Calculated properties

CrRh2Te4 (C2/m)
functional: HISS
net magnetic moment: 0.6 μB per atom

Be2GeSiAs3P (P1)
functional: MACE-MPA-0+D3(BJ) (machine-learned potential)
formation energy: -0.2 eV per atom

NbGaF6, film, in (001) orientation,, about 13 Å thick (on the ordered crystal's own axes), with Br for the outermost F
functional: PBEsol
electron affinity: 4.4 eV

MoVSe2Te2 (P3m1), scandium substituting for vanadium (Sc_V), 1 in 4
functional: r²SCAN+rVV10
density of states within about 0.4 eV of the Fermi level: 0.350 states/eV per atom
spin polarisation near the Fermi level: 30.39 %
net spin moment of the cell: 4.212 μB
largest spin moment on one atom: 1.454 μB